First-principles data

Q: What does r2SCAN+rVV10 shifted to the HSE06 gap give for monoclinic RbCl₅ (No. 8)?
A: The refractive index at 589 nm (along b) is 1.54, the refractive index at 589 nm (at 14° from c) is 1.93 and the refractive index at 589 nm (at 44° from a) is 2.28.